First-principles data

Task: estimate the OFR2 result for the point defect Te(As) in monoclinic Al₆N₃P₂As (space group Pm, No. 6) (1 out of 4) (remark: doubtful: it includes the strain energy of another functional's geometry).
Answer: substitutional energy 1.3 eV

Task: estimate the DFT-r2SCAN result for the point defect Nb(Ti) (site 3 of 4) in rhombohedral Ti₄HfC₂N₃ (space group R3m, No. 160) (1 out of 16).
Answer: substitutional energy 1.1 eV

Task: estimate the SOGGA result for the point defect Ca(Ti) in cubic PtTi₃ (space group Pm3̄n, No. 223) (1 out of 24) (remark: doubtful: it includes the strain energy of another functional's geometry).
Answer: substitutional energy 2.9 eV

Task: estimate the DFT-PBEsol result for the point defect Mg(Fe) (site 1 of 3) in rhombohedral GaFe (space group R3̄m, No. 166) (1 out of 13).
Answer: substitutional energy 1.6 eV

Task: estimate the DFT (LDA) result for the point defect P(As) (site 6 of 6) in trigonal GaIn₅As₆ (space group P3m1, No. 156) (1 out of 18) (remark: doubtful: it includes the strain energy of another functional's geometry).
Answer: substitutional energy 0.0 eV

Task: estimate the DFT-r2SCAN result for the point defect P(Sn) in LiNbO3-type zinc tin trioxide (1 out of 8).
Answer: substitutional energy 2.1 eV

Task: estimate the SevenNet-0 (machine-learned potential) result for W substituting for Mo in Cu2MoSe4 (space group I-42m) (1 in 5) (remark: doubtful: it includes the strain energy of another functional's geometry).
Answer: substitutional energy 0.1 eV

Q: What does PET-MAD-S 1.6 (machine-learned potential) give for Sr substituting for La in LaNbSi3 (space group P63/mmc) (1 in 6)?
A: The substitutional energy is 1.3 eV.

Q: What does PET-OMat-S (machine-learned potential) give for Hf substituting for Al in beta1-Cu3Al (space group Fm-3m) (1 in 8)?
A: The substitutional energy is 0.9 eV.

Q: What does DFT (LDA) give for the point defect Zn(Cd) in monoclinic H₂CdO₂ (1 out of 6) (remark: doubtful: it includes the strain energy of another functional's geometry)?
A: The substitutional energy is -0.7 eV.

Task: estimate the DFT-r2SCAN result for the point defect Ga(Zn) in tetragonal ZnIr₃ (space group I4/mmm, No. 139) (1 out of 8).
Answer: substitutional energy -0.4 eV

Task: estimate the DFT-PBEsol result for the point defect As(N) (site 3 of 5) in orthorhombic Zr₃Hf₃CN₅ (space group Pmm2, No. 25) (1 out of 10).
Answer: substitutional energy 4.6 eV

Task: estimate the DFT-HSE06 result for the point defect Sn(In) (site 2 of 3) in orthorhombic In₅Pt (space group Fmmm, No. 69) (1 out of 20) (remark: doubtful).
Answer: substitutional energy 0.3 eV

Q: What does DFT-HSE06 give for the point defect Ge(Al) in tetragonal aluminium niobate (space group I4₁md, No. 109) (1 out of 6)?
A: The substitutional energy is 4.7 eV.

Q: What does PET-MAD-S 1.6 (machine-learned potential) give for the point defect B(C) (site 2 of 3) in rhombohedral TiTa₄C₅ (space group R3̄m, No. 166) (1 out of 20)?
A: The substitutional energy is -0.1 eV.

Q: What does optB86b-vdW give for the point defect Se(Te) (site 1 of 2) in triclinic ordered SnS₁.₅Te₀.₅ (space group P1, No. 1) (1 out of 4) (remark: doubtful: it includes the strain energy of another functional's geometry)?
A: The substitutional energy is -0.5 eV.